First-principles data

1. amorphous In-Ga-Zn-O (In:Ga:Zn = 4:1:1), O atom (bonded to 2 In and 2 Ga; 3.21 Å from the defect) at an O vacancy holding one H (charge +1; as H on metal; the missing O was bonded to 4 In; nearest metals In at 2.1 Å, In at 2.3 Å, In at 2.5 Å, In at 2.6 Å and Ga at 3.3 Å): r²SCAN (remark: such values missed their lab check; a learned potential made the glass) ¹⁷O quadrupolar coupling constant C_Q 4.59 MHz, asymmetry ηQ of the quadrupole coupling tensor 0.53
2. amorphous In-Ga-Zn-O (In:Ga:Zn = 2:3:1), O atom (bonded to 1 In, 1 Ga and 1 Zn; 3.97 Å from the defect) at an O vacancy (charge 0; the missing O was bonded to 1 In and 2 Ga; nearest metals In at 1.3 Å, Ga at 1.8 Å, Ga at 2.4 Å, In at 3.3 Å and Zn at 3.5 Å): LAK on r2SCAN geometries (remark: such values missed their lab check; a learned potential made the glass) ¹⁷O quadrupolar coupling constant C_Q 4.65 MHz
3. amorphous In-Ga-Zn-O (In:Ga:Zn = 2:1:3), O atom (bonded to 2 In and 2 Zn; 3.07 Å from the defect) at an O vacancy holding two H (charge +2; as one H on metal and a hydroxyl; the missing O was bonded to 1 Ga and 3 Zn; nearest metals Zn at 1.9 Å, Zn at 2.0 Å, Zn at 2.3 Å, Ga at 3.1 Å and Zn at 3.4 Å): r²SCAN (remark: such values missed their lab check; a learned potential made the glass) ¹⁷O quadrupolar coupling constant C_Q 2.89 MHz, asymmetry ηQ of the quadrupole coupling tensor 0.54
4. a-InZnO (In:Zn = 1:3), O atom (bonded to 4 Zn; 3.56 Å from the defect) at interstitial H (charge +1; as a hydroxyl; nearest metals Zn at 2.3 Å, Zn at 2.4 Å, Zn at 2.5 Å, Zn at 2.8 Å and In at 3.3 Å): LAK on r2SCAN geometries (remark: such values missed their lab check; a learned potential made the glass; includes a lasting rearrangement of the glass) ¹⁷O quadrupolar coupling constant C_Q 1.58 MHz